Ba₂AlSbAs in P2₁/m was studied in r2SCAN+rVV10, where its unscreened Drude ħω_p equals 2.27 eV, its smallest eigenvalue of the unscreened plasma frequency tensor equals 0.97 eV, its lowest bulk plasmon energy equals 10.94 eV, its solar absorptance at zero transmittance equals 68 %, its VLT (10 nm film) equals 52 % and its spectral width of the hyperbolic regime equals 0.53 eV.